Si, substitutional oxygen dopant (O_Si), total spin moment of 0 μB in the 0 charge state and 1 μB in the -1 charge state by DD-r2SCAN (remark: it has rearranged away from the named sites) => mass-weighted lattice relaxation ΔQ between the 0 and -1 charge states 2.02 amu^½ Å, maximum displacement of any atom between the q = 0 and q = -1 geometries 0.16 Å
hydroxylated hexagonal La2O3(0001), with 10.0 OH per nm², band of the bend of OH bonded to three La (the lower in wavenumber of 2 such; one mode per cell) at the reacting site before the step O-H* + SiMe3(NMe2) → O-SiMe3* + HNMe2, 1.2 nm² cell by r2SCAN+rVV10 (remark: such values missed their lab check in r2SCAN+rVV10; one of several forms of this termination) => vibrational frequency in the harmonic approximation 373 cm-1, harmonic frequency of the deuterated isotopologue (D replacing H) 274 cm-1
CuAu-I ordered InGaAs2 (P-4m2), Pd on Ga's site, net spin 1 μB at charge 0 and 0 μB at charge -1 by HISS + one-dimensional multiphonon theory with HSE06 coupling (remark: from an extrapolated curve; such values missed their lab check badly, and real capture can be far faster) => direct nonradiative multiphonon hole capture cross section at T = 300 K, initial charge state -1 1.3e-14 cm²
amorphous In-Ga-O with In:Ga = 3:1, O atom (bonded to 4 In; 2.76 Å from the defect) (the lower in coupling of 2 such) at an O vacancy holding one H (charge +1; as H on metal; the missing O was bonded to 4 In; nearest metals In at 2.0 Å, In at 2.2 Å, In at 2.4 Å, In at 2.6 Å and In at 3.3 Å) by HSE06 on r2SCAN geometries (remark: such values missed their lab check; a learned potential made the glass) => ¹⁷O NMR quadrupolar coupling parameter C_Q -3.23 MHz